First-principles data

compound & symmetry & case & method & remark & result \\
\hline
4H-SiC & P63mc & interstitial Co, 4H polytype, charge +1, spin 1, about C3v symmetry, nucleus: Si with 4 C at 1.81 to 1.98 Å and 1 Co at 2.12 Å, 2.12 Å from the atom with the most spin, mean of 3 alike & r²SCAN on HSE06 geometries & - & net spin on the atom (in its Voronoi cell) 0.009 electrons \\
monoclinic HfO$_{2}$ & P2$_{1}$/c, #14 & Ta dopant on a Hf site, charge 0, spin 1/2, about C1 symmetry, nucleus: Hf with 7 O at 2.04 to 2.24 Å, 3.42 Å from the atom with the most spin & hybrid DFT (HSE06) & - & net spin on the atom (in its Voronoi cell) 0.008 electrons; net s spin on the atom (in its PAW sphere) 0.001 electrons; net d spin on the atom (in its PAW sphere) 0.007 electrons \\
Si & - & Te-vacancy complex, charge +1, spin 1/2, about Cs symmetry, nucleus: Si with 4 Si at 2.35 to 2.36 Å, 5.91 Å from the atom with the most spin, mean of 2 alike & r²SCAN on HSE06 geometries & - & net spin on the atom (in its Voronoi cell) 0.016 electrons \\
α-quartz SiO2 & P3221 & P on Si's site next to P on Si's site, charge +1, spin 1/2, about C1 symmetry, nucleus: P with 4 O at 1.56 to 1.93 Å, part of the defect and with the most spin & r²SCAN on HSE06 geometries & this charge is never the stable one & net spin on the atom (in its Voronoi cell) 0.537 electrons \\
GaP & - & O dopant on a P site, charge 0, spin 1/2, about C3v symmetry, nucleus: P with 4 Ga at 2.36 Å, 5.95 Å from the atom with the most spin, mean of 3 alike & hybrid DFT (HSE06) & - & net spin on the atom (in its Voronoi cell) 0.016 electrons; net s spin on the atom (in its PAW sphere) 0.003 electrons; net p spin on the atom (in its PAW sphere) 0.007 electrons \\
zinc-blende GaAs & F-43m & Ga on As's site, charge -1, spin 1/2, about C3v symmetry, nucleus: As with 4 Ga at 2.45 Å, 7.96 Å from the atom with the most spin, mean of 3 alike & DD-PBE0 on HSE06 geometries & - & net spin on the atom (in its Voronoi cell) 0.009 electrons \\
beta-Si$_{3}$N$_{4}$ & P6$_{3}$/m, #176 & P dopant on a N site, charge +1, spin 1/2, on the N site with 3 Si at a mean 1.73 Å, about C3h symmetry, nucleus: Si with 4 N at 1.73 to 1.76 Å, 3.38 Å from the atom with the most spin, mean of 6 alike & r²SCAN on HSE06 geometries & this charge is never the stable one & net spin on the atom (in its Voronoi cell) 0.000 electrons \\
Ge & - & defect pair of a single vacancy and an O interstitial defect, at the measured lattice, charge -1, spin 1/2, about Cs symmetry, nucleus: Ge with 4 Ge at 2.45 to 2.48 Å, 6.5 Å from the atom with the most spin & PBEsol on HSE06 geometries & probably depends on the cell's size; sensitive to the k-mesh & net spin on the atom (in its Voronoi cell) 0.011 electrons \\
InP & - & vacant P site, charge +2, spin 1/2, about C3v symmetry, nucleus: In with 3 P at 2.51 Å, 4.64 Å from the atom with the most spin & PBEsol on HSE06 geometries & this charge is never the stable one & net spin on the atom (in its Voronoi cell) 0.132 electrons \\
monoclinic ZrO$_{2}$ & - & Fe dopant on a Zr site, charge +1, spin 5/2, about C1 symmetry, nucleus: Zr with 7 O at 2.04 to 2.29 Å, 3.15 Å from the atom with the most spin & hybrid DFT (HSE06) & - & net spin on the atom (in its Voronoi cell) 0.000 electrons; net s spin on the atom (in its PAW sphere) 0.002 electrons; net d spin on the atom (in its PAW sphere) -0.001 electrons \\
C & Fd-3m & vacancy of C next to interstitial H, charge -1, spin 1, about C3v symmetry, nucleus: C with 4 C at 1.54 to 1.55 Å, 2.44 Å from the atom with the most spin, mean of 6 alike & r²SCAN on HSE06 geometries & - & net spin on the atom (in its Voronoi cell) 0.032 electrons \\
bixbyite Y$_{2}$O$_{3}$ & - & N dopant on an O site, charge +3, spin 1, about C1 symmetry, nucleus: Y with 5 O at 2.15 to 2.38 Å and 1 N at 2.45 Å, 2.45 Å from the atom with the most spin & r²SCAN on HSE06 geometries & this charge is never the stable one & net spin on the atom (in its Voronoi cell) 0.023 electrons \\